Computed values

| crystal | space group | case | functional | remark | result |
|---|---|---|---|---|---|
| ordered Hg0.5Cd0.5Se0.5Te0.5 | Pmm2, orthorhombic | - | DFT (PBE) | - | computed band gap 0.00 eV |
| LiScSTe | Pmm2, orthorhombic | - | BLYP | - | average volume per atom 24.1 Å³/atom |
| CuZnSn2O6 | R3 | - | DFT (PBE) | - | average volume per atom 11.7 Å³/atom |
| vacancy-ordered double perovskite Cs2TiCl6 | - | at 3 GPa | DFT (PBEsol) | doubtful | harmonic mean of the directional hole effective masses 1.485 m0 |